We ran ωB97X-D3(BJ) on an intermediate of the gas-phase ligand exchange Rh(hfac)(CO)2 + Si2H6 → RhH(CO)2 + CF3C(O)CHC(CF3)OSiH2SiH3 (singlet, whose only reacting bonds are the old Rh-O and the new Rh-H; hfac: hexafluoroacetylacetonate) and found that its entropy at 298 K and 1 bar relative to the separated reactants is -160.1 J/(mol K), its Rh-Si distance (additional bond between the two reactants) is 2.34 Å, its Rh-Si Mayer bond order (additional bond between the two reactants) is 0.89 and its total Hirshfeld charge on the first reactant's atoms is 0.14 e.
We ran ωB97X-D3(BJ) on the gas-phase adduct of Mo(NH2)3Cl with NH3 preceding protonolysis to Mo(NH2)4 and HCl (S = 1) and found that its entropy at 298 K and 1 bar relative to the separated reactants is -136.2 J/(mol K), its total Hirshfeld charge on the first reactant's atoms is -0.23 e and its net spin population on the first reactant's atoms is 1.96.
We ran ωB97X-D3(BJ) on the product complex of the gas-phase ligand exchange Pt(MeCp)(CH3)3 + SiH(CH3)3 → PtH(MeCp)(CH3)2 + Si(CH3)4 (singlet) and found that its entropy at 298 K and 1 bar relative to the separated reactants is -155.2 J/(mol K) and its total Hirshfeld charge on the first reactant's atoms is -0.04 e.
When the reactant-side complex along the gas-phase abstraction path from Ti(CH3)Cl3 + NH2 to Ti(CH2)Cl3 + NH3 (in the doublet electronic state) is calculated with ωB97X-D3(BJ), the entropy at 298 K and 1 bar relative to the separated reactants is -147.4 J/(mol K), the Ti-N distance (additional bond between the two reactants) is 1.99 Å, the Ti-N Mayer bond order (additional bond between the two reactants) is 0.80, the C-N distance (additional bond between the two reactants) is 2.29 Å, the C-N Mayer bond order (additional bond between the two reactants) is 0.25 and the total Hirshfeld charge on the first reactant's atoms is -0.08 e.
When the reactant-side complex along the gas-phase abstraction path from TiF4 + GeH3 to TiF3 + GeH3F (in the doublet electronic state) is calculated with ωB97X-D3(BJ), the entropy at 298 K and 1 bar relative to the separated reactants is -117.4 J/(mol K), the Ti-Ge distance (additional bond between the two reactants) is 3.16 Å, the Ti-Ge Mayer bond order (additional bond between the two reactants) is 0.25, the total Hirshfeld charge on the first reactant's atoms is -0.14 e and the net spin population on the first reactant's atoms is 0.23.
When the reactant complex of the gas-phase ligand exchange Cu(P(CH3)3)(acac) + Si2H6 → CuH(P(CH3)3) + CH3C(O)CHC(CH3)OSiH2SiH3 (singlet; acac: acetylacetonate) is calculated with ωB97X-D3(BJ), the entropy at 298 K and 1 bar relative to the separated reactants is -167.7 J/(mol K) and the total Hirshfeld charge on the first reactant's atoms is 0.12 e.
When the reactant complex of the gas-phase protolysis Nb((CH3)3CN)(N(CH3)2)3 + (CH3)2NNH2 → Nb(CH3N(CH3)NH)((CH3)3CN)(N(CH3)2)2 + HN(CH3)2 (spin multiplicity 1) is calculated with ωB97X-D3(BJ), the entropy at 298 K and 1 bar relative to the separated reactants is -195.0 J/(mol K) and the total Hirshfeld charge on the first reactant's atoms is -0.14 e.
We ran ωB97X-D3(BJ) on the product complex of the gas-phase ligand exchange Rh(hfac)(CO)2 + AlCl3 → RhCl(CO)2 + Al(hfac)Cl2 (singlet; hfac: hexafluoroacetylacetonate) and found that its entropy at 298 K and 1 bar relative to the separated reactants is -170.4 J/(mol K), its Rh-Cl distance (additional bond between the two reactants) is 2.38 Å, its Rh-Cl Mayer bond order (additional bond between the two reactants) is 0.50 and its total Hirshfeld charge on the first reactant's atoms is 0.12 e.